First-principles data

| compound | space group | case | functional | remark | result |
|---|---|---|---|---|---|
| orthorhombic Sb₂S₃ | - | Zn at the Sb position (ZnSb), Wyckoff position 4c, coordinated by 6 S at an average distance of 2.84 Å | r²SCAN+rVV10 with HSE06 band edges | this method missed its lab check | highest stable charge q 1 e; lowest thermodynamically stable charge state -1 e |
| MgZn₃Se₄ | P4̄3m | Na at the Zn position (NaZn), chemically ordered alloy | DD-RSH-CAM | a lower state may be missing; a further charge may be stable; this method missed its lab check | highest stable charge q 1 e; lowest thermodynamically stable charge state -1 e |
| tellurobismuthite (Bi₂Te₃) | - | K at the Bi position (KBi) | HSE06 | a further charge may be stable; this method missed its lab check | highest stable charge q 0.00 e; lowest thermodynamically stable charge state -2 e |
| galena (PbS) | - | Bi at the Pb position (BiPb) | DD-RSH-CAM | a further charge may be stable; this method missed its lab check | highest stable charge q 1 e; lowest thermodynamically stable charge state 0.00 e |
| InAl₃P₄ | P4̄3m | Si at the In position (SiIn), chemically ordered alloy | r²SCAN with HSE06 band edges | this method missed its lab check | highest stable charge q 1 e; lowest thermodynamically stable charge state 0.00 e |
| HfO2 | P42/nmc | Sn on Hf's site | DD-RSH-CAM | a further charge may be stable | highest stable charge q 0.00 e; lowest thermodynamically stable charge state -2 e |
| HfZrO₄ | Cmmm | Ce at the Zr position (CeZr) | DD-RSH-CAM | the carriers may be the host's own; a charge may not be stable; a further charge may be stable; not checked against measurements | highest stable charge q 1 e |
| trigonal YOF | - | Bi at the Y position (BiY) | HSE06 | a further charge may be stable; the carriers may be the host's own; a charge may not be stable | highest stable charge q 2 e |